diindium pentatelluride(II) | r²SCAN+D3(BJ) (remark: doubtful: the cells may differ in a second way, such as a distortion that only some of them made, so their differences needn't come from the stated change) | ΔHf -0.31 eV/atom [experiment: In2Te5 (phase not stated): formation enthalpy -175.3 kJ/mol, or -0.2596 eV/atom (298.15 K)]
BaNi2Cu3 in Cmcm, Mn substituting for Ni, 1 in 8 | r²SCAN | substitutional energy -0.22 eV
O₉Sc₄Sr₃ in #146, substitutional Y on the Sr site (YSr) (site 3 of 3), 1 in 6 | TM (remark: doubtful: it includes the strain energy of another functional's geometry) | substitutional energy 0.17 eV
AgAl₄Ge₂La in #166, neutral Ge vacancy (VGe), 32-atom cell, from the pure elements | SevenNet-0 (machine-learned potential) | formation enthalpy 1.08 eV
Au₂I₄RbTl in #23 | PBEsol (remark: doubtful: two programs disagree under PBEsol) | direction-averaged hole mass mh (harmonic mean) 2.167 mₑ
NiTaO4 in I41md, (110) surface, 9.3 Å film | PBEsol | ionization potential (IP) 7.13 eV
YRhAl5 in P4/mmm, neutral Al-on-Y antisite, 56-atom cell, from the pure elements | PBEsol (remark: doubtful) | formation enthalpy 3.17 eV
NiPt₆W in #123, neutral H interstitial (Hᵢ), 32-atom cell | r²SCAN | maximum host-atom displacement Δr_max 0.067 angstrom
Ge₆TaZr₂ in #21 | PET-MAD-S 1.6 (machine-learned potential) | average volume per atom 17.5 Å³ per atom
RbK2IrH6 in Fm-3m, Cs substituting for Rb, 1 in 4 | DD-RSH-CAM | theoretical largest gap near EF 6.321 eV | theoretical highest occupied to lowest unoccupied eigenvalue gap 6.321 eV
corundum-type vanadium(III) oxide(112̄0) slab in #167, 9.5 Å film | vdW-DF-cx | DOS near EF (about ±0.2 eV) 0.715 states/eV per atom | spin polarization around the Fermi energy 59.15 % | largest atomic spin magnetic moment 1.701 μ_B
BaCsH₆Ir(110) slab in #216, 5.8 Å film | PBEsol | surface energy γ 0.18 J/m2
AlGa₄P₃Sb₂(010) slab in #8, 6.1 Å film | HSE06 | conduction band minimum below the vacuum level 4.69 eV
α-tungsten(VI) oxide in #130, substitutional Ni on the W site (NiW), 12.5% Ni | PBEsol+U (remark: doubtful: the cells may differ in a second way, such as a distortion that only some of them made, so their differences needn't come from the stated change) | largest atomic spin magnetic moment 0.143 μ_B
Ba₂IrLuO₆ in #225, neutral Ba vacancy (VBa), 30-atom cell | PBEsol | DOS near EF (about ±0.4 eV) 0.454 states/eV per atom | spin polarization around the Fermi energy -0.26 % | net spin magnetic moment per cell 6.382 μ_B | largest atomic spin magnetic moment 0.963 μ_B
CuFeZr₃(110) slab in #12, 9.1 Å film | r²SCAN | surface energy γ 1.97 J/m2
anti-CdCl2-type diyttrium carbide(112̄0) slab, 7.1 Å film | PBEsol | theoretical band gap 0.00 eV [experiment: bulk Y2C (R-3m): band gap 0 eV (metallic, no gap)]
MnMoP₂ in #194, neutral Mn-on-P antisite defect (MnP), 32-atom cell, from the pure elements | PET-OMat-S (machine-learned potential) | formation enthalpy 2.06 eV
Ba3Al2Sn2 in Immm, (100) surface, 6.9 Å film | PBEsol | work function Φ 2.78 eV
In2B5N7 in Cm, Cd substituting for In (site 2 of 2), 16.7% Cd | revPBE0 | theoretical highest occupied to lowest unoccupied eigenvalue gap 0.000 eV
CaRu2BGe2 in P4/mmm, neutral Ca-on-Ru antisite, 24-atom cell, from the pure elements | BEEF-vdW (remark: doubtful: it includes the strain energy of another functional's geometry) | formation enthalpy 2.92 eV
MgCd2Zn3S6 in P3m1, neutral Mg-on-Zn antisite (site 2 of 3), 48-atom cell, from the pure elements | r²SCAN+SOC (remark: doubtful: it includes the strain energy of another functional's geometry) | formation enthalpy -1.35 eV
InY₂Zn(110) slab in #225, 12.8 Å film | LDA | work function Φ 3.92 eV
Ge₃SiSn₂ in #119, neutral Ge vacancy (VGe) (next to 4 Sn), 30-atom cell | optPBE-vdW | DOS near EF (about ±0.4 eV) 0.176 states/eV per atom
Cl₄HgK₂(001) slab in #12, 6.9 Å film | HSE06 | average distance from each atom to its closest neighbor 2.769 angstrom | z_max − z_min of the slab's atomic positions 4.334 angstrom | shortest interatomic distance 2.390 angstrom
Ca₄In₂O(001) slab in #141, 6.8 Å film | PBEsol | work function Φ 3.13 eV
HfMgPt₂Sr in #119 | PBEsol | C33 148.8 GPa | C44 25.01 GPa | Poisson's ratio from the Hill-averaged bulk and shear moduli 0.363 | longitudinal sound speed in the polycrystalline material 3.568 km s⁻¹ | transverse sound velocity vt of the polycrystalline aggregate 1.656 km s⁻¹ | Debye temperature from elastic constants 198.1 K
BaSrSiO4 in P21/m, neutral Ba vacancy, 28-atom cell | r²SCAN+D4 | theoretical largest gap near EF 4.936 eV | theoretical highest occupied to lowest unoccupied eigenvalue gap 0.000 eV
orthorhombic platinum silicide | OFR2 | DOS near EF (about ±0.4 eV) 0.240 states/eV per atom
CdS₂TeZn₂ in #156 | r²SCAN | lattice parameter along the a axis 4.103 angstrom | unit cell dimension c 10.06 angstrom
BaMn₂O₅Sr in #123, substitutional Ti on the Mn site (TiMn), 1 in 8 | r²SCAN+rVV10 (remark: not the ground state) | DOS near EF (about ±0.4 eV) 0.137 states/eV per atom | spin polarization around the Fermi energy 97.68 % | net spin magnetic moment per cell 29 μ_B | largest atomic spin magnetic moment 3.642 μ_B
hcp Ag in P63/mmc, (10-11) surface, 8.8 Å film | BLYP (remark: doubtful: it includes the strain energy of another functional's geometry) | surface energy γ 0.53 J/m2 [experiment: Ag (Fm-3m): mean surface energy 1.14 J/m² (crystal-vapour)]